Simulation summary

the reaction Rh(Cp)* → Rh(cyclo[CCHCHCHCH])* + H* on Si-terminated MnP-type RhSi(011) (axes b < a < c) precovered with 15.2 Si per nm² (surface cell area 1.58 nm²) was studied in rev-vdW-DF2 (remark: this method missed its lab check on clean surfaces' barriers; the surface itself rearranges; it binds differently on the clean surface), where its coverage-induced shift of the transition-state energy from its clean-surface value, both relative to the gas phase equals -0.43 eV. Within r2SCAN with half a core hole, an O atom (neighbours Ga at 1.84 Å (which has 5 O), In at 2.03 Å (5 O), In at 2.15 Å (6 O)) in non-crystalline In–Ga–Zn oxide with [In]:[Ga]:[Zn] = 3:2:1 (defect-free quenched configuration #4, spectral broadening 1 eV, measured ZnO peak used as the energy calibration standard) (remark: not checked against measurements; a learned potential made the glass) is found to have a σ_abs at the only O K-edge peak of 1.31 Mb.